BiMg2O2(PO4) (space group Cmcm)
functional: HSE06
calculated bandgap: 5.09 eV

WRu2(001) surface (space group I41/amd)
functional: RPA, on RPBE's structures
E_ads^RPA(CO): -2.26 eV

BaAl5 (space group P6/mmm)
functional: r2SCAN
bulk modulus: 58 GPa

Cs2Si2Se5 (space group C2/c)
functional: r2SCAN+rVV10
V/N: 33.7 Å³/atom

Ce4Ge2Bi (space group I-42d)
functional: r2SCAN+rVV10
theoretical density: 7.43 g/cc
energy relative to competing phases: 12 meV per atom
atomisation energy per atom: 4.90 eV per atom
total DOS at the Fermi energy: 0.73 per eV per atom

Hf6InN(3-2-12) surface (space group R-3)
functional: r2SCAN
γ_surf: 1.79 J/m2

ZrNb3N4 (space group P-6m2)
functional: r2SCAN
E_f: -1.36 eV per atom

Ca5Ge3O11 (space group P-1)
functional: r2SCAN
elongation of the equilibrium crystal shape: 1.066
flatness of the Wulff construction: 1.22
Wulff area ratio A_{hkl}/A_total for the dominant form: 20 %
area-weighted mean surface energy from the Wulff construction: 0.87 J/m2
5 nm particle formation energy: -2.622 eV per atom
particle sphericity from the Wulff construction: 0.89

BaSr3Sn4O12 (space group Pm), neutral O vacancy (V_O), oxygen chemical potential at its upper limit
functional: r2SCAN
E_form: 4.53 eV

ZnGa10O16 (space group R3m)
functional: r2SCAN
V/N: 10.4 Å³/atom

W5CoB18 (space group P3m1)
functional: r2SCAN
modulus of rigidity (G): 197 GPa
E-modulus: 479 GPa

HfNbC2(10-14) surface (space group R-3m)
functional: RPBE
DFT-RPBE adsorption energy E_ads of N: 0.31 eV

palmierite-type Ba3Nb2O8(01-15) surface
functional: r2SCAN
adsorption energy of H2O at a cation site: -0.94 eV
adsorption energy of NH3 at a cation site: -0.70 eV
cation-site adsorption energy of H2O relative to that of NH3: -0.25 eV

La5Tl2Bi2 (space group Cmce)
functional: r2SCAN
modulus of rigidity (G): 20 GPa
E-modulus: 52 GPa

NaCuHf2Se5(010) surface (space group Cmcm)
functional: r2SCAN+rVV10
ionization potential: 4.09 eV

K3Au4(041) surface (space group Cmcm)
functional: r2SCAN
γ_surf: 0.34 J/m2

SrCaPb (space group Pnma)
functional: optB86b-vdW
magnetic moment per atom: 0.00 μB/atom

HgCd7In16Br32 (space group C2/m)
functional: HSEsol
V/N: 32.0 Å³/atom

HfZr2N4 (space group Cmcm)
functional: r2SCANh
E_f: -1.80 eV per atom

Er3Cu3Sb4 (space group I-43d), (211) surface
functional: r2SCAN
remark: may be polar
γ_surf: 1.09 J/m2

Nb2SbO6F (space group Imma)
functional: r2SCAN+rVV10
V/N: 14.0 Å³/atom

Ta7Mo5 (space group Cmmm)
functional: r2SCAN
modulus of rigidity (G): 74 GPa
E-modulus: 201 GPa

SrCuZnAs2 (space group P3m1), non-spin-polarized
functional: r2SCAN+rVV10
E_f: -0.64 eV per atom

chalcopyrite CaGeN2(101) surface
functional: r2SCAN
γ_surf: 1.60 J/m2